Compound & Space group & System & Method & Result \\
\hline
Co4GeSi3 & R3 & neutral Co-on-Ge antisite, 32-atom cell & PBE & average outward movement of the atoms coordinating the defect site -0.029 Å; maximum change in position of a host atom 0.098 Å \\
ordered Mg0.5Cd0.5S0.5Se0.5 & P3m1, #156 & (11-20)-oriented surface, film thickness 4.2 Å & BLYP & valence band maximum below the vacuum level 6.1 eV \\
ordered ZnS0.5Se0.5 & R3m, #160 & (11-20)-oriented surface, film thickness 5.9 Å & PBE & surface energy per unit area 0.4 J m⁻² \\
Pb2SnSe3 & I4/mmm, #139 & - & MACE-MPA-0 (machine-learned potential) & cell volume per atom 29 A^3/atom \\